Calculated properties

GaAs in F-43m, Be on Ga's site at the As core of the Frank partial of vacancy type, Burgers vector 1/3⟨111⟩, line along ⟨110⟩, fault plane (111), lowest core structure found, one defect per 16.0 Å of line by r2SCAN (remark: not checked against measurements; includes the potential of a charged line, which depends on the cell) -> transition level above the bulk valence band (+1/-1, at the core) 0.40 eV
H_i near the SiO2/GaN interfaces (polar faces of GaN), SiO2 on N-face GaN(000-1), interface 2, 4.8 Å deep in the GaN, 1 N neighbours for q = +1, 3 Ga for q = -1 by HSE06 (remark: one site in one model; this method missed its lab check) -> isotropic H-1 hyperfine coupling of the atom with the most spin (charge state 0) 1181.5 MHz
homogeneous gas reaction in which RhCl3 oxidatively adds HF to afford RhHCl3F by PBE0-D3(BJ)//ωB97X-D3(BJ) (remark: the same calculation in ωB97M-V missed its lab check on transition metals' reaction enthalpies; a ground state's spin is unsure; a species has a lower, rearranged form) -> reaction enthalpy at 298 K 123.0 kJ/mol
the reaction CoCp2(g) + 10 H2O2(g) → Co(s) + 10 CO2(g) + 15 H2(g) by RPBE//rev-vdW-DF2 (remark: this method missed its lab check, putting depositions too far uphill) -> electronic reaction energy -28.29 eV, reaction free energy with each gas at 1 bar (200 °C) -38.70 eV, reaction free energy with each gas at 1 bar (300 °C) -40.30 eV, reaction free energy with each gas at 1 bar (400 °C) -41.92 eV
sinoite (Si2N2O), carbon–phosphorus complex (CN–PSi), lowest-energy structure taken separately for each charge by r2SCAN (remark: the supercell may bias an open shell's anisotropy; not checked against measurements) -> lowest principal value of the elastic dipole (positive if it expands the crystal) (charge +1, Fermi level at the valence band top) -6.0 eV, middle principal value of the elastic dipole (positive if it expands the crystal) (charge +1, Fermi level at the valence band top) -1.1 eV, highest principal value of the elastic dipole (positive if it expands the crystal) (charge +1, Fermi level at the valence band top) -0.8 eV
nonpolar orthorhombic Pbcn polymorph of HfO2 at cation fractions of 12.5% Y and 6.25% Mo, unstressed, disorder represented by a single Hf26Y4Mo2O64 quasirandom cell by r2SCAN+rVV10 -> effective coordination number of O 2.7, mean bond length of O 2.064 Å
amorphous SiO2 with an OH coverage of 4.1 nm⁻², etch step (*O)SiF3 + HF(g) + NH3(g) → *OH + NH3(g) + SiF4(g) (HF breaking the last Si-O back bond, with NH3 as the proton's relay; once the site has reacted with 1 HF), initial first coordination shell of one Si: F at 1.56, 1.57, 1.57 Å and O at 1.59 Å, in-plane cell area 1.45 nm² by r2SCAN+rVV10 (remark: this method missed its lab check on barriers; a barrierless path may exist; a higher saddle may lie on the way; one patch of a glass that a learned potential made; one site of one small amorphous model; the product is barely a minimum; the saddle covers only a later part of the step; the saddle covers only part of the step; the surface is metastable, as it has a lower form) -> reverse barrier (from the adsorbed products) 0.00 eV
amorphous indium gallium oxide with an atomic In:Ga ratio of 1:2, O atom (bonded to 2 In and 1 Ga; 1.82 Å from the defect) at interstitial H (charge -1; as a hydroxyl; nearest metals Ga at 2.4 Å, Ga at 2.4 Å, Ga at 2.5 Å, In at 2.6 Å and Ga at 3.1 Å) by r2SCAN (remark: such values missed their lab check; a learned potential made the glass; metals trap two of the electrons, and in HSE06 such forms are almost never as stable as charge +1; includes a lasting rearrangement of the glass) -> quadrupole coupling C_Q of ¹⁷O 4.24 MHz, field-gradient asymmetry η 0.56
Pca2₁ HfO2 with 6.25% Y on cation sites, compensated by vacancies on 1.56% of O sites, coherent with the (001) plane of the polar phase at 0% biaxial strain, in its own most stable orientation, one SQS supercell (Hf30Y2O63) by PBEsol (remark: not checked against measurements) -> shortest edge of the pseudocubic cell 5.033 Å, middle edge of the pseudocubic cell 5.071 Å, longest edge of the pseudocubic cell 5.241 Å
chlorine incorporated in place of oxygen in an amorphous Ga-Zn-O network (Ga-to-Zn ratio of 1 to 1), at the oxygen site bound to gallium at 1.83 and 1.88 Å and to zinc at 1.99 Å before defect formation by HSE06 (remark: a learned potential made the glass; not checked against measurements; one site in one model; one of its charges may have a lower form; includes a lasting rearrangement of the glass) -> transition level below conduction band (+1/-1) -0.12 eV
pristine Ru(0001) slab, band of the twist of CH2 bonded to three Ru (mixed with the antisymmetric Ru-C stretch of CH2 bonded to three Ru; one mode per cell) at the reacting site after the step Me* → CH2* + H* (earlier: Me is adsorbed alone), cell area 1.0 nm² by rev-vdW-DF2 (remark: not checked against measurements; the product may have lower forms) -> infrared intensity (per cell, field normal to the surface) 0.0 km/mol
corundum (Al2O3), nitrogen–zirconium complex (NO–ZrAl), charge +1, spin 1/2, about C1 symmetry, nucleus: Al with 5 O at 1.86 to 2.00 Å and 1 N at 1.91 Å, 1.91 Å from the atom with the most spin by DD-PBE0 on HSE06 geometries (remark: the isotropic part lacks core polarization) -> isotropic ²⁷Al hyperfine coupling a -21.1 MHz, axial ²⁷Al hyperfine coupling b (A∥ = a + 2b) 1.24 MHz
gaseous InHBr, name: bromohydridoindium by G0W0@ωB97X-D3(BJ)//ωB97X-D3(BJ) (remark: not checked against measurements) -> binding energy of occupied level 7 (counted from the highest, with levels of like energy grouped) 23.3 eV, binding energy of occupied level 8 (counted from the highest, with levels of like energy grouped) 25.1 eV, binding energy of occupied level 9 (counted from the highest, with levels of like energy grouped) 25.3 eV
amorphous indium gallium oxide with an atomic In:Ga ratio of 1:1, O atom (neighbours Ga at 1.90 Å (which has 5 O), Ga at 2.00 Å (5 O), In at 2.08 Å (6 O), In at 2.20 Å (6 O)), undefected host, quenched structure no. 6, broadening width 1 eV, energies corrected to reproduce the experimental peak in ZnO by r2SCAN with a full core hole (remark: such values missed their lab check; a learned potential made the glass) -> onset of the O K-edge absorption (where the cross-section reaches 0.25 Mb) 532.55 eV, centroid of the O K-edge absorption (over 528 to 548 eV) 539.05 eV, peak energy of the O K-edge absorption (1st of 2 peaks) 534.5 eV, peak energy of the O K-edge absorption (2nd of 2 peaks) 541.3 eV
bare CoSi2(111), ending in a Si-Co-Si trilayer, ordered monolayer of the amine C4H11N (R-NH2 → RNH2*, R = butyl), 5.47 molecules/nm², 2 per cell by rev-vdW-DF2 (remark: not checked against measurements; not every molecule is bonded to the surface) -> reaction energy per molecule (from the uncoated surface and the gas, negative if favourable) -0.83 eV, reaction energy per area (from the uncoated surface and the gas, negative if favourable) -4.5 eV/nm²
zircon-type HfSiO4, silicon–hydrogen complex (Si_Hf–H_i), charge +2, spin 1/2, about C1 symmetry, nucleus: Si with 4 O at 1.58 to 1.67 Å, 1.67 Å from the atom with the most spin by HSE06 -> net spin on the atom (in its Voronoi cell) -0.012 electrons, net s spin on the atom (in its PAW sphere) -0.003 electrons, net p spin on the atom (in its PAW sphere) -0.009 electrons, net d spin on the atom (in its PAW sphere) -0.003 electrons
amorphous InGaZnO_x (In/Ga/Zn molar ratio 5/1/3), In atom (neighbours O at 2.18, 2.18, 2.19, 2.21, 2.28 and 2.36 Å; nearest metal In at 3.17 Å), quenched, defect-free, sample ID 6 by r2SCAN ΔSCF (remark: not checked against measurements; a learned potential made the glass) -> core-level In 3d binding-energy shift (relative to its element's mean in the defect-free film) 0.08 eV
bare monoclinic ZrO2(001) substrate, ordered monolayer of the alcohol C8H18O (R-OH → RO* + H*, R = octyl, H* on a surface anion), 3.73 molecules/nm², 1 per cell by rev-vdW-DF2 (remark: this kind of calculation missed its lab check; such changes were mostly too negative; the surface may rebuild to a lower form) -> change in work function on coating (the step in the vacuum level, with no band bending) -1.17 eV
metal-ferroelectric-metal stack of (111)-oriented Pca2_1 Hf0.5Zr0.5O2 and Pt(111) electrodes at zero bias, 6 cation planes thick, ordered alloy, fcc Pt strained to fit the film, abrupt single-domain model, polarization counted from cubic fluorite, with 1 O removed for each outermost cation at its top interface, polarized toward the top interface by PBEsol with a finer k-mesh on r2SCAN+rVV10 geometries (remark: not checked against measurements; an electrode reconstructed; the film became polar in the plane at an interface; an electrode reconstructed in the reference capacitor; includes any change in the interface's reconstruction) -> energy change from the stoichiometric interface (relative to O2 at 0 K, uncorrected) 3.28 eV per O removed
Si-N bond breaking by H2O (NH3-assisted, aqueous, Si3N4 cluster model Si(NH2)(OH)2-NHSiH3), associative pathway, 3 additional explicit waters, etchant concentration 1 mol/L by LC-ωPBE-D3(BJ)/SMD//B3LYP-D4 (remark: this method missed its lab check) -> Gibbs energy of the reactant complex relative to the separated reactants (25 °C) 26.6 kJ/mol, Gibbs energy of the first transition state relative to the separated reactants (Si-O forms and H transfer, 25 °C) 48.3 kJ/mol, Gibbs energy of the first intermediate relative to the separated reactants (adduct, 25 °C) 21.6 kJ/mol, Gibbs energy of the second intermediate relative to the separated reactants (adduct, 25 °C) -2.4 kJ/mol, Gibbs energy of the third transition state relative to the separated reactants (H transfer, 25 °C) 37.2 kJ/mol, Gibbs energy of the third intermediate relative to the separated reactants (adduct, 25 °C) 30.5 kJ/mol
β-SiC, iron substituting for silicon (FeSi), q = -1, spin state 2S = 5 by PBEsol (partly with r2SCAN force constants) + T-matrix (remark: not checked against measurements; the defect's scattering is probably a little low; a charged defect's resonance can depend on the cell's size; leaves out scattering by the defect's spin or reorientation) -> lowest resonant phonon-scattering frequency (sharp or broad, from the scattering phase shifts) 6.3 THz
the aqueous cleavage of the Si-O bond of Si(OH)3-OB(OH)2 (a cluster model of borosilicate glass) by HF2⁻ with NH4⁺, 3 further explicit waters, etchant at 1 mol/L, its parts already together, associative path by ωB97M-V/C-PCM//B3LYP-D4 (remark: this method missed its lab check) -> Gibbs energy barrier at 25 °C (largest rise from the reactants or any minimum reached first) 39.9 kJ/mol, log10 of the Eyring rate per bond in s⁻¹ (25 °C, 1 mol/L of preassociated etchant) 5.8
HfZrO4 in Pc, W on Hf's site next to a vacancy of O, polar orthorhombic phase, Hf and Zr in alternate (001) planes, charge +3, spin 1/2, on the O site with 2 Hf and 2 Zr at a mean 2.19 Å, about C1 symmetry, nucleus: Zr with 7 O at 2.03 to 2.32 Å, 3.4 Å from the atom with the most spin by r2SCAN on HSE06 geometries (remark: hardly checked against measurements for such a metal; the isotropic part lacks core polarization; in a test radical the isotropic part was over 25% off the all-electron value) -> axial ⁹¹Zr hyperfine coupling b (A∥ = a + 2b) -1.29 MHz
hydroxylated monoclinic HfO2(-111) surface (2.3 terminal OH/nm², 2.3 bridging OH/nm²), O atom (bonded to C and Ti; one of 2 alike) of intact adsorbed Ti(OiPr)4, adsorbed at a surface density of 0.57 × 10¹⁴ per cm² by r2SCAN ΔSCF on r2SCAN+rVV10 geometries (remark: not checked against measurements) -> core-level O 1s binding-energy shift (relative to O bonded to C and Ti in gaseous Ti(OiPr)4) -0.32 eV, initial-state part of the O 1s shift (relative to O bonded to C and Ti in gaseous Ti(OiPr)4) 0.67 eV, final-state (screening) part of the O 1s shift (relative to O bonded to C and Ti in gaseous Ti(OiPr)4) -0.99 eV